Simulation summary

r²SCAN predicts that FeZr$_4$S$_8$ (iron zirconium sulfide) (space group No. 12) has a ΔH$_f$ of -1.6 eV per atom. r2SCAN+rVV10 predicts that C$_8$H$_{10}$CoN$_4$O$_6$S$_2$ (space group No. 2) has a ΔH$_f$ of -0.5 eV per atom. r²SCAN gives CeMgSn intermetallic (space group No. 62) a ΔH$_f$ of -0.6 eV per atom. r²SCAN gives Fe2PtCu (space group Cmmm) a ΔH$_f$ of -0.1 eV per atom. r²SCAN predicts that Rb$_2$PaU$_3$O$_{12}$ (rubidium protactinium uranium oxide) (space group No. 166) has a ΔH$_f$ of -3.3 eV per atom. r²SCAN gives NiIr$_3$Si$_2$ (nickel iridium silicide) (space group No. 115) a ΔH$_f$ of -0.5 eV per atom. r²SCAN predicts that YPd$_2$Si (yttrium palladium silicide) (space group No. 62) has a ΔH$_f$ of -1.0 eV per atom. r2SCAN+U gives Cs2RbTiF6 (space group P-1) a ΔH$_f$ of -3.4 eV per atom. r2SCAN+rVV10 gives Na$_2$WS$_4$ (sodium tungsten sulfide) (space group No. 121) a ΔH$_f$ of -0.9 eV per atom. r2SCAN+rVV10 predicts that AgVO3·H2O (space group Pnma) has a ΔH$_f$ of -1.5 eV per atom. r2SCAN+rVV10 gives Na$_3$Sc$_3$NpSe$_8$ (sodium scandium neptunium selenide) (space group No. 166) a ΔH$_f$ of -1.8 eV per atom. r²SCAN predicts that Mg$_3$CaSiN$_4$ (space group No. 88) has a ΔH$_f$ of -1.2 eV per atom. r²SCAN gives BaPdAl$_3$ intermetallic (space group No. 107) a ΔH$_f$ of -0.5 eV per atom. r2SCAN+rVV10 predicts that C$_{13}$H$_8$N$_2$O$_5$ (space group No. 2) has a ΔH$_f$ of -0.1 eV per atom. r2SCAN+U+rVV10 gives RbPbMn$_2$I$_8$ (rubidium lead manganese iodide) (space group No. 147) a ΔH$_f$ of -0.8 eV per atom. r2SCAN+rVV10 gives C15H11Cl2NO4 (space group P-1) a ΔH$_f$ of -0.2 eV per atom. r²SCAN predicts that Rb2Cm3O6 (space group C2/m) has a ΔH$_f$ of -2.8 eV per atom. r2SCAN+U gives Mn$_3$VP$_6$O$_{24}$ (space group No. 146) a ΔH$_f$ of -2.2 eV per atom. r2SCAN+rVV10 predicts that Fr4HBr3 (space group Cmmm) has a ΔH$_f$ of -1.5 eV per atom. r²SCAN predicts that Ra$_2$SrPaO$_6$ (radium strontium protactinium oxide) (space group No. 12) has a ΔH$_f$ of -3.1 eV per atom. r2SCAN+U predicts that La$_3$Al$_2$CrO$_9$ (lanthanum aluminum chromium oxide) (space group No. 164) has a ΔH$_f$ of -3.5 eV per atom. r2SCAN+U+rVV10 predicts that CdFe2I6Cl2 (space group P-3) has a ΔH$_f$ of -0.5 eV per atom. r²SCAN gives NbNi$_6$In intermetallic (space group No. 123) a ΔH$_f$ of -0.2 eV per atom. r2SCAN+U gives AgCuPtF$_6$ (silver copper platinum fluoride) (space group No. 102) a ΔH$_f$ of -1.5 eV per atom. r2SCAN+U gives Sr10Mg2Fe3Mo5O30 (space group P-1) a ΔH$_f$ of -2.7 eV per atom. r2SCAN+rVV10 gives NbS2 (space group P63mc) a ΔH$_f$ of -1.2 eV per atom. Measurements on NbS2 (phase not stated) find a formation enthalpy of -356 kJ/mol (298.15 K). r2SCAN+rVV10 predicts that AlSAt (space group No. 29) has a ΔH$_f$ of -0.9 eV per atom. r²SCAN gives Sc$_3$CBi (space group No. 63) a ΔH$_f$ of -0.7 eV per atom. r²SCAN gives Sr$_6$Au$_5$As (strontium gold arsenide) (space group No. 71) a ΔH$_f$ of -0.9 eV per atom. r2SCAN+U predicts that Ta2VO6 (space group C2/m) has a ΔH$_f$ of -2.9 eV per atom. r²SCAN predicts that NiCoPd$_2$Te$_6$ (nickel cobalt palladium telluride) (space group No. 146) has a ΔH$_f$ of -0.2 eV per atom. r²SCAN predicts that FeCoP (iron cobalt phosphide) (space group No. 129) has a ΔH$_f$ of -0.4 eV per atom.